At the RPBE level, Ti diffusion along the Σ5 (210)[001] symmetric tilt grain boundary in fcc Rh (remark: the same calculation in r2SCAN missed its lab check) shows a substitutional titanium energy relative to the most stable titanium state there of 0.00 eV, an energy difference between the substitutional Ti–vacancy pair on Rh sites and the most stable state of Ti there of 0.93 eV and an energy of interstitial or interstitialcy Ti above the most favourable Ti configuration there of 0.95 eV.
At the r2SCAN+rVV10 level, the reaction Br(g) → Br(surface) on initially clean Mo(100) after adsorption of 7.6 Br atoms per nm² (lateral cell area of 0.79 nm²) (remark: this method missed its lab check; r2SCAN+rVV10's magnetism here may be an artefact) shows a ΔEr averaged over coverage from 0 to this value of -4.20 eV.
At the r2SCAN level, an O atom (bonded to 1 In and 3 Zn; 2.68 Å from the defect) at an O vacancy holding two H (charge +2; as one H on metal and a hydroxyl; the missing O was bonded to 1 In and 3 Zn; nearest metals Zn at 1.9 Å, Zn at 2.0 Å, In at 2.2 Å, Zn at 2.2 Å and Zn at 2.8 Å) in a-InZnO (In:Zn = 1:2) (remark: such values missed their lab check; a learned potential made the glass) shows a nuclear quadrupole coupling constant C_Q of ¹⁷O of -2.43 MHz and a quadrupolar asymmetry parameter ηQ of 0.25.
According to r2SCAN+rVV10, rearranged bare C54-TiSi2(001) carrying 15.3 adsorbed Br per nm² (lateral cell area of 1.57 nm²) (remark: a lower structure may exist; a rebuilt layer, which a real surface needn't reach; r2SCAN+rVV10's magnetism here may be an artefact) has an average Bader charge, before surface modification, on surface Ti atoms that receive 1 added Br of 1.26 e, a mean QTAIM (Bader) atomic charge of surface Ti in the modified surface, 1 added Br attached of 1.33 e, an average intact back-bond distance to Si and Ti prior to modification, for surface Ti subsequently coordinated by 1 added Br of 2.694 Å and an average length of intact back bonds to Si and Ti after modification, for surface Ti bonded to 1 added Br of 2.719 Å.
According to PBEsol, diffusion of interstitial platinum in hafnon (hafnium silicate) (path: the lowest for long-range travel along one line, charge 0) (remark: not checked against measurements) has a migration barrier of 0.89 eV, a migration volume (positive if pressure raises the barrier) of 1.4 Å3, a dE_m/dε for in-plane biaxial strain, (001) plane (ε > 0 in tension) of -57 meV/%, a smallest signed change in migration barrier per unit tensile strain over all orientations, uniaxial stress along [100] of -29 meV/% and an upper limit over orientations of the slope of hopping barrier versus tensile strain, uniaxial loading along [100] of -25 meV/%.
According to r2SCAN, C substituting for Si at the metastable form of the coincidence interface of Si-terminated NiSi2(111) with N-terminated TiN(111) (1 solute per 0.88 nm², 7:12 surface unit cell match, twist angle 10.9°, TiN strain -2.8% and -2.8%) (remark: not checked against measurements; an idealized interface, with no sites tried inside the TiN; the clean interface may be only metastable; the solute relaxes over 1 Å off that site) has a segregation energy from its most stable form, off the lattice sites beside an empty Si site, in bulk NiSi2 (negative if bound) (most stable site) of -2.01 eV.
According to DD-PBE0 on HSE06 geometries, the strontium–nitrogen complex (Sr_Zr–N_O) in monoclinic zirconium dioxide (charge +2, spin 1/2, on the O site with 3 Zr at a mean 2.09 Å, about C1 symmetry, nucleus: Sr with 7 O at 2.28 to 3.05 Å, part of the defect, 3.39 Å from the atom with the most spin) has a ⁸⁷Sr QCC (eQV_zz/h) of 131 MHz and a Voronoi spin population of the atom of 0.001 electrons.
According to ωB97X-D3(BJ), the reactant complex of the gas-phase reaction Mo(MeCp)(CO)(NO) + C6H5OH → MoH(OC6H5)(MeCp)(CO)(NO) (singlet; second reactant: a molecular model of a phenolic hydroxyl; surface modeled: an oxidised carbon mask, or a resist) has an interatomic distance R(H-O) for the bond cleaved during the reaction of 0.97 Å, a H-O Mayer bond order (bond broken by the reaction) of 0.95, a Mo-H bond distance (bond that forms during the reaction) of 3.89 Å, a bond order (Mayer) of the Mo–H bond formed on going from reactants to products of 0.00, a Mo-O bond distance (bond that forms during the reaction) of 4.01 Å and a bond order (Mayer) of the Mo–O bond formed on going from reactants to products of 0.00.
At the PBE0-D3(BJ)/SMD//B3LYP-D4 level, the aqueous cleavage of the Ta-O bond of TaO(OH)2-OTaO(OH)2 (a cluster model of Ta2O5) by water (1 further explicit water, in pure water, hydrolysis) (remark: this method missed its lab check; the change with temperature is unreliable; rough, as its top isn't a saddle; the metal has fewer neighbors than in many solids, so may react far more easily than its film; the metal may hold too few waters; ωB97M-V's barriers on metals are below measured ones; forms with a further bridge, which can be much lower, were left out) shows a log10 k (Eyring, per bond, k in s⁻¹, 80 °C, pure water) of 5.8 and a log10 k (Eyring, per bond, k in s⁻¹, 160 °C, pure water) of 6.9.
According to TASK, P_Si–H near the SiO2-on-Si(001) interface, model 3 (in the silicon, 7.7 Å away from interface 1) (remark: one site in one model; shallow levels aren't counted; the passivant doesn't stay bonded at the defect; its depth differs with its charge) has an equilibrium trap charge state with EF at Ev of Si of 2 e and an equilibrium defect charge for the Fermi level at EC of Si of 0.00 e.
According to HSE06, an N atom (bonded to 2 Si at 1.73 to 1.74 Å and 1 Ga at 1.88 Å; 2.9 Å from the defect's centre; 1.1 Å into the amorphous Si3N4 from the interface at the metal face (0001) of Al0.25Ga0.75N) at an N dangling bond (backed by two Si and one Ga) (charge -1; 1.3 Å into the amorphous Si3N4 from the interface at the metal face (0001) of Al0.25Ga0.75N) in a stack of Si3N4 on polar Al0.25Ga0.75N surfaces (remark: one small model of the interface) has a net charge on N from ground-state IAO population analysis of -1.07 e.
According to r2SCAN+rVV10, layered hexagonal AlN alloyed with Be and Ge (12.5% and 12.5% of the cation sublattice, respectively), flat layers imposed (zero external stress, random alloy modelled by one Al36Be6Ge6N48 SQS) has a mean Al charge state from Bader partitioning, positive for electron loss of 2.52 e, a mean Ge charge state from Bader partitioning, positive for electron loss of 2.17 e, a mean Be charge state from Bader partitioning, positive for electron loss of 1.75 e and a mean N charge state from Bader partitioning, positive for electron loss of -2.38 e.